Calculated properties

We ran RPBE on r2SCAN+rVV10 geometries on the Mo/o-Hf0.5Zr0.5O2/Mo stack in short circuit ((001)-oriented Pca2_1 film, (110)-oriented metal) (8 cation planes thick, ordered alloy, bcc Mo strained to fit the film, abrupt single-domain model, polarization counted from cubic fluorite, with 1/2 O removed and 1/2 N added for each outermost cation at its top interface, polarized away from the top interface) (remark: not checked against measurements) and found that its ΔΦBn (top interface, vs. stoichiometric interface) is -0.11 eV.

We ran TASK on r2SCAN+rVV10 geometries on the Ru/o-Hf0.5Zr0.5O2/Ru stack in short circuit ((111)-oriented Pca2_1 film, (0001)-oriented metal) (6 cation planes thick, ordered alloy, hcp Ru strained to fit the film, abrupt single-domain model, polarization counted from cubic fluorite, with Nb in place of all the outermost cations and 1/2 O added for each outermost cation at its top interface, polarized toward the top interface) (remark: not checked against measurements; the film became distorted at an interface) and found that its ΔΦBn (top interface, vs. stoichiometric interface) is -0.22 eV.